* Sr5Sn2As6 [Pbam]: r2SCAN+rVV10 bulk modulus 45 GPa
* NiPtTaO6 [No. 102]: r2SCAN+U bulk modulus 205 GPa
* YbB4 [No. 127]: r2SCAN bulk modulus 164 GPa
* Cu2WSe4 [No. 111]: r2SCAN+rVV10 bulk modulus 27 GPa
* DyCuCd [No. 189]: r2SCAN bulk modulus 80 GPa
* TaMo2 [No. 123]: r2SCAN bulk modulus 253 GPa
* BaZnOS [No. 156]: r2SCAN bulk modulus 63 GPa
* Sr3Pd7In2 [No. 166]: r2SCAN bulk modulus 87 GPa
* Rb2Cd(SeO3)2 [No. 166]: r2SCAN bulk modulus 49 GPa
* Ca2Rh2Ge [No. 43]: r2SCAN bulk modulus 73 GPa
* SnSbAs2 [Cm]: r2SCAN+rVV10 bulk modulus 54 GPa
* RhPd2Zn3 [No. 123]: r2SCAN bulk modulus 172 GPa
* Mg6Bi2AsN [No. 225]: r2SCAN bulk modulus 62 GPa
* NbP4O12 [No. 15]: r2SCAN bulk modulus 32 GPa
* Ba2TaNb4O9 [P4/mmm]: r2SCAN bulk modulus 194 GPa
* AgCdVO4 [No. 62]: r2SCAN bulk modulus 105 GPa